Computed values

hydroxylated monoclinic HfO₂(001) surface (7.6 bridging OH/nm²), surface O atom (bonded to H, O and Hf; accepting an H bond from O; 0.8 Å above the adsorbate-free surface's top heavy atom) beside reacted XeF2 (split into Xe (with no bond to the surface) and 2 × F (on Hf)), adsorbed at a surface density of 0.95 × 10¹⁴ per cm² / PBEsol ΔSCF on r2SCAN+rVV10 geometries (remark: its lab check passed, but had no case like this; other products may be lower; less sure, as electrons probably drifted into a level that the hole pulls down) / binding energy E_b of the oxygen 1s level with respect to the vacuum level of the surface without adsorbates (calibrated to one measured line): 539.72 eV / binding energy offset of the oxygen 1s photoemission peak from the substrate's own peak: 4.31 eV